First-principles data

## Co25Pb2 in Immm, close pair
PET-OMat-S (machine-learned potential) results
interaction energy of the pair (negative for attraction): 0.450 eV

## FeIr3Ag2Rh10 in Pmm2, No. 25, dopants close together
PET-OMat-S (machine-learned potential) results
interaction energy of the pair (negative for attraction): -0.271 eV

## Sr4CaB3PN5 in P4/mmm, No. 123, dopants close together
PBEsol results
remark: doubtful: the cells may differ in a second way, such as a distortion that only some of them made, so their differences needn't come from the stated change
interaction energy of the pair (negative for attraction): 1.814 eV

## Ca2Au4SO7 in P1, No. 1, dopants close together
HISS results
remark: doubtful: it includes the strain energy of another functional's geometry
interaction energy of the pair (negative for attraction): -0.510 eV

## ordered TiTa0.5Nb0.5Al5Hg in P4mm, No. 99, middle impurity pair
mBEEF results
remark: doubtful: it includes the strain energy of another functional's geometry
interaction energy of the pair (negative for attraction): -0.635 eV

## Sc8S4AsSe7 in C2, No. 5, pair in the far arrangement
LDA results
remark: doubtful: it includes the strain energy of another functional's geometry
interaction energy of the pair (negative for attraction): -0.097 eV

## Rh6Sn6SbS5 in P-1, No. 2, middle impurity pair
HSE06 results
remark: doubtful: it includes the strain energy of another functional's geometry
interaction energy of the pair (negative for attraction): 0.170 eV

## In4S5Br, sheet, middle pair
TM results
remark: doubtful: it includes the strain energy of another functional's geometry
interaction energy of the pair (negative for attraction): 0.027 eV

## PtAu5Zn2 in R3m, middle pair
HSEsol results
remark: doubtful: it includes the strain energy of another functional's geometry
interaction energy of the pair (negative for attraction): 0.245 eV

## ordered In1.5Ga10.5Te5BrS6 in P31m, No. 157, middle impurity pair
MS-PBEl results
remark: doubtful: it includes the strain energy of another functional's geometry
interaction energy of the pair (negative for attraction): -0.022 eV

## Sr6Cd4GeP7 in P1, middle pair
PET-OMat-S (machine-learned potential) results
interaction energy of the pair (negative for attraction): 0.310 eV

## Ba2ZnSi2SO6 in P1, No. 1, pair in the far arrangement
SG4 results
remark: doubtful: it includes the strain energy of another functional's geometry
interaction energy of the pair (negative for attraction): 0.499 eV

## ordered ZnS0.2Te0.1Se0.7 in P1, No. 1, dopants close together
Stillinger-Weber (force field) results
remark: doubtful: the cell, or its vacuum, may be too small for this result
interaction energy of the pair (negative for attraction): -0.009 eV

## TiGa6AlAs8 in P1, No. 1, pair in the far arrangement
HSE06 results
remark: doubtful: it includes the strain energy of another functional's geometry
interaction energy of the pair (negative for attraction): 0.561 eV

## SnPt7Al4 in Cm, No. 8, middle impurity pair
PBEsol results
remark: doubtful: the reference from which the result counts may be unsound
interaction energy of the pair (negative for attraction): 0.206 eV

## CuMo7N8 in Aem2, No. 39, middle impurity pair
HSE06 results
remark: doubtful: it includes the strain energy of another functional's geometry
interaction energy of the pair (negative for attraction): -0.368 eV

## Ta3Re3S11Cl in P1, No. 1, middle impurity pair
optB88-vdW results
remark: doubtful: it includes the strain energy of another functional's geometry
interaction energy of the pair (negative for attraction): 0.607 eV

## Cu4Zn2Sn2CSe7 in P1, No. 1, dopants close together
WC results
remark: doubtful: it includes the strain energy of another functional's geometry
interaction energy of the pair (negative for attraction): 0.083 eV

## Zn25Cd2 in P1, No. 1, middle impurity pair
HSEsol results
remark: doubtful: it includes the strain energy of another functional's geometry
interaction energy of the pair (negative for attraction): 0.021 eV

## Na10Pd5S9O in P1, No. 1, pair in the far arrangement
r2SCAN results
remark: doubtful: the reference from which the result counts may be unsound
interaction energy of the pair (negative for attraction): -0.091 eV

## Zn4In4PO9 in Cm, far pair
PBEsol+U results
remark: doubtful: it includes the strain energy of another functional's geometry
interaction energy of the pair (negative for attraction): -0.680 eV

## Ti13Mo13Si2C24 in P1, No. 1, pair in the far arrangement
PET-MAD-S 1.6 (machine-learned potential) results
remark: doubtful: the cells may differ in a second way, such as a distortion that only some of them made, so their differences needn't come from the stated change
interaction energy of the pair (negative for attraction): -1.265 eV

## Mg6PSe5 in Cm, No. 8, dopants close together
HSE06 results
remark: doubtful: it includes the strain energy of another functional's geometry
interaction energy of the pair (negative for attraction): -1.950 eV

## HfZr5Al6 in Imm2, No. 44, dopants close together
HSE06 results
remark: doubtful: it includes the strain energy of another functional's geometry
interaction energy of the pair (negative for attraction): 0.005 eV